C9H7NOS2 [P21/c] by r2SCAN+rVV10 => EFG tensor eigenvalue V_zz for O -14.8 ×10²¹ V/m², η of the EFG at O 0.04, magnitude of the O quadrupole coupling constant 9.16 MHz, maximum oxygen nuclear quadrupole resonance (NQR) frequency 2.75 MHz, EFG tensor eigenvalue V_zz for N -6.71 ×10²¹ V/m², η of the EFG at N 0.15
PdRhTiZn [I-4m2, #119] by r2SCAN meta-GGA => reflectance at 450 nm 52 %, reflectance at 550 nm 52 %, reflectance at 633 nm 53 %, reflectance at 650 nm 54 %
AgBa8Pd2Rh [P2/m, #10] by r2SCAN meta-GGA (remark: metallic, and in good metals electrons carry most of the heat) => bulk modulus divided by modulus of rigidity 2.12, longitudinal wave velocity 2.55 km s⁻¹, shear-wave speed c_s 1.37 km s⁻¹, Debye-averaged speed of sound 1.53 km s⁻¹, Debye temp. 128 K, minimal lattice thermal conductivity (k_min) 0.23 W/m·K
NaPuSnCl6 [P-31c] by r2SCAN+U => μ_0M_s 0.22 T
CoSc [Pm-3m, #221] by r2SCAN meta-GGA => relative change in magnetic moment per unit volumetric strain, (dM/M)/(dV/V) 1.86, bulk modulus under hydrostatic loading 101 GPa
MoO36W11 [Pmmm, #47] by r2SCAN meta-GGA => a-axis electron effective mass 0.20 m0, electron m* (∥ c) 0.57 m0, effective electron mass in the b direction 1.7 m0
C17H14Cl2O3 [P-1, #2] by r2SCAN+rVV10 => number of electrons in occupied 3p states per Cl atom 5.1, occupied Cl 3p band centre relative to the VBM -3.95 eV
Cs3H5Mg [I4/mcm, #140] by r2SCAN meta-GGA => mean net atomic charge of Cs from Bader analysis 0.78 e, mean net atomic charge of Mg from Bader analysis 1.60 e, mean net atomic charge of H from Bader analysis -0.79 e
Ga4IrNi3Y2 [P-4m2, #115] by r2SCAN meta-GGA => ΔH_f -0.67 eV/atom
LaCeSi3 [Cmcm] by r2SCAN meta-GGA => density of states at the Fermi level 0.53 per eV per atom
Cu2GaSTe2 [Cc, #9] by r2SCAN meta-GGA => density of states at the Fermi level with spin-orbit coupling 0.41 per eV per atom
C2MoTi [R3m, #160] by r2SCAN meta-GGA => unscreened Drude plasma frequency ħω_p 1.31 eV, minimum unscreened plasma energy over polarizations 0.72 eV, position of the lowest plasmon resonance 14.23 eV, opaque-surface solar absorptance α_sol 48 %, visible light transmission (VLT) through a 10 nm film 16 %, width of the hyperbolic region 0.00 eV